Calculated properties

## Mo₅W₂V in I4/mmm
PET-OMat-S (machine-learned potential) results
C44: 98.15 GPa
νH: 0.304
vL (polycrystal): 5.832 km/s
S-wave velocity of the polycrystalline material: 3.093 km/s
Debye characteristic temperature from elastic data: 412.1 K